Calculated properties

- MoNbS4 [Cm]: rev-vdW-DF2 (remark: without LO-TO splitting) maximum zone-center phonon frequency (no LO-TO splitting) 388 1/cm
- NbSi4C5 [P3m1]: PBE DOS within ~0.2 eV of E_F 0.318 states/eV per atom
- thiospinel FeRh4CuS8: PBEsol DOS within ~0.4 eV of E_F 0.474 states/eV per atom, electron spin polarization in an energy window around E_F -6.64 %, highest spin moment of any atom 2.664 μ_B
- MnPdCoNi5 [Pmm2]: LAK DOS within ~0.2 eV of E_F 0.740 states/eV per atom, electron spin polarization in an energy window around E_F -62.41 %, highest spin moment of any atom 3.576 μ_B
- Ti3V2CN4 [R-3m]: LDA a-axis length 2.926 Å, unit-cell edge length c 35.77 Å, calculated density 5.891 g/cm³, mean nearest-neighbour (NN) spacing 2.062 Å
- YScInN3 [C2/m], C2/m order with 71% unlike pairs: rSCAN (remark: doubtful: it includes the strain energy of another functional's geometry) E_form -1.34 eV atom⁻¹
- Al2PAs [Pmn2_1]: HSE06 calculated bandgap 2.14 eV
- FePt [Pm-3m]: PBE (remark: not the ground state; without LO-TO splitting) maximum zone-center phonon frequency (no LO-TO splitting) 159 1/cm